| Crystal | Space group | Case | Theory | Remark | Result |
|---|---|---|---|---|---|
| monoclinic ZnSnO3 | C2/m, monoclinic | - | DFT (PBEsol) | - | isotropic shear modulus μ (Hill approximation) 63.85 GPa; aggregate Young's modulus Y (VRH) 163.1 GPa; Poisson's ratio from the Hill-averaged bulk and shear moduli 0.277; longitudinal acoustic velocity (polycrystalline average) 5.863 km/s; polycrystalline transverse sound velocity 3.254 km/s; θ_D from the mean sound velocity 461.5 K |
| rhombohedral LaYAl2O6 | R32, rhombohedral | neutral lanthanum vacancy, vs. pure elements, 40 atoms/cell | PET-OMat-S+D3(BJ) (machine-learned potential) | - | formation energy 12.99 eV |
| rhombohedral Na2Ba6BiSbO12 | R-3, rhombohedral | - | DFT (PBEsol) | - | hole effective mass m_h* harmonically averaged over directions 2.263 mₑ |
| trigonal PdNiAs | P31m, trigonal | neutral palladium vacancy, cell size N_atoms = 27 | DFT (r2SCAN) | - | average DOS within approximately ±0.4 eV of the Fermi level 0.546 states/eV per atom |
| hexagonal TaWS2Se2 | P-6m2, hexagonal | neutral tantalum vacancy, cell size N_atoms = 24 | DFT (r2SCAN) | - | average DOS within approximately ±0.4 eV of the Fermi level 0.359 states/eV per atom |
| hexagonal ZrSiC2 | P6_3mc, hexagonal | (10-10) face, t_film = 8.5 Å | DFT (PBEsol) | - | ionization energy 3.17 eV |
| cubic Co4AlFe3 | Im-3m, cubic | - | PET-OMat-S (machine-learned potential) | - | formation energy -0.19 eV per atom |
| hexagonal TiTaSi2 | P-6m2, hexagonal | niobium-for-tantalum substitution, 1 out of 9 | DFT (PBEsol) | doubtful | energy of substitution -0.09 eV |